{"compound": "non-crystalline Ga2O3", "system": "Ga atom (neighbours O at 1.87, 1.91 and 1.92 Å; H at 2.16 Å; nearest metal Ga at 2.81 Å; 1.84 Å from the defect) with the most spin in its sphere at an O vacancy holding one H (charge 0; as H on metal; the missing O was bonded to 3 Ga; nearest metals Ga at 1.8 Å, Ga at 1.9 Å, Ga at 2.1 Å, Ga at 3.1 Å and Ga at 3.3 Å)", "method": "LAK on r2SCAN geometries", "remark": "not checked against measurements; a learned potential made the glass; the isotropic part lacks core polarization; this form is never the stable one in HSE06", "Ga-69 isotropic HFCC [MHz]": 2434, "⁶⁹Ga principal HFCC (smallest in magnitude) [MHz]": 2375, "⁶⁹Ga hyperfine principal value (intermediate in magnitude) [MHz]": 2378, "largest-magnitude principal value of the ⁶⁹Ga hyperfine tensor [MHz]": 2549}